Calculated properties

cubic BN, complex formed by a hydrogen interstitial defect and a vacancy on the boron sublattice (H<sub>i</sub>–V<sub>B</sub>), charge 0, spin 1, about C3v symmetry, nucleus: H with 1 N at 1.02 Å, part of the defect, 2.02 Å from the atom with the most spin by r2SCAN on HSE06 geometries → ¹H Fermi contact coupling 0.76 MHz, ¹H dipolar hyperfine coupling T (A∥ = a<sub>iso</sub> + 2T) 0.31 MHz, spin density integrated over the atom's Voronoi cell 0.028 electrons